Computed values

HSE06 hybrid DFT gives the Ti–H complex ($\mathrm{Ti_{Hf}}$–$\mathrm{H_{i}}$) in ferroelectric orthorhombic hafnium oxide (remark: some electrons of Ti_Hf–H_i(-6) may be the host's own; Ti_Hf–H_i(-6) may not be converged) a metastable trap level E$_{t}$ − E$_{v}$ (5-/6-) of 5.78 eV and a metastable trap depth E$_{c}$ − E$_{t}$ (5-/6-) of 0.30 eV.